DFT results

substrate-free HfO2 film with a thickness of 8 cation layers, cut parallel to the (101) plane of the polar Pca21 crystal, polar axis c, 1×2 cell, with 1 × (O²⁻ added on the positive face and O²⁻ taken off on the negative face) per 73 Å² cell by r²SCAN+rVV10 (remark: not checked against measurements) => change from the bulk in the spacing between cation layers 7 and 8 (counted from the polarization's positive face) -8.5 %
a single Ru adatom on W(110) with Zn in a quarter of its top layer by r²SCAN+rVV10 (remark: the added element's arrangement is assumed) => distance to the nearest W atom (at the easiest hop's saddle) 2.25 Å, height above the clean surface's outermost atom (at the easiest hop's saddle) 1.52 Å, Bader charge (at the easiest hop's saddle) -0.45 e, magnitude of its Hirshfeld spin moment (at the easiest hop's saddle) 0.81 μB